DFT results

Formula, System, Method, Remark, Bader charge of Cu (ground state) [e], "Bader charge of Cu (with the core hole, counting its charge) [e]", Range of the initial-state Cu 2p3/2 shifts over the like atoms (highest less lowest) [eV]
clean Cu(111), "surface Cu atom (bonded to 9 Cu, and to C of the adsorbate; 0.2 Å above the adsorbate-free surface's top heavy atom; one of 4 alike) beside intact adsorbed Co2(CO)8, coverage 1.14 × 10¹⁴ cm⁻²", r2SCAN on r2SCAN+rVV10 geometries, "at best metastable, as a reacted form is lower", 0.10, 0.57, 0.09